1. α-germanium selenide (Pnma, no. 62), interstitial Pd atom: HSE06 hybrid DFT distance from the Pd atom to its nearest neighbour, Ge (charge +2) 2.37 Å, distance from the Pd atom to its nearest neighbour, Ge (charge +1) 2.39 Å, distance from the Pd atom to its nearest neighbour, Ge (charge 0) 2.40 Å